Simulation summary

crystal; case; method; remark; shortest nonbonded distance from adsorbate Si to surface F [Å]
trisilylamine adsorbed on fluorinated rutile TiO2(110), with 5.2 terminal F and 5.2 bridging F per nm²; coverage 0.87 per nm², intact; r²SCAN+rVV10; "the gap nearly closes, so it's sensitive to the cell and method; the surface is metastable, as it has a lower form; at best metastable, as a reacted form is lower in r2SCAN+rVV10"; 3.08